r²SCAN+rVV10 run on freestanding Hf0.5Zr0.5O2 membrane with (001) faces and 6 cation layers, derived from the monoclinic P21/c polymorph, Hf and Zr in alternate planes, 2×1 cell, bare, doped with 1 Si for Hf per 53 Å² cell, dopants in the second cation layer at the face with the lower vacuum level before doping (remark: this method missed its lab check) finished: seg. energy vs. mid-slab position (negative = favourable) = 0.085 eV per Si